Task: estimate the r2SCAN+rVV10 result for Rb$_{3}$Cs$_{3}$Te$_{2}$Se$_{4}$ (space group P-62m).
Answer: energy above hull 32 meV/atom, cohesive energy 2.81 eV/atom, density 3.87 g/cm³ and formation energy with spin-orbit coupling -1.091 eV/atom

Task: estimate the r²SCAN result for La2MgPd4Sn3 (space group P-4m2).
Answer: interband ε2 (0.5 eV) 97, interband ε2 (0.75 eV) 41, interband ε2 (1 eV) 23, interband ε2 (1.25 eV) 18, interband ε2 (1.5 eV) 14 and interband ε2 (2 eV) 13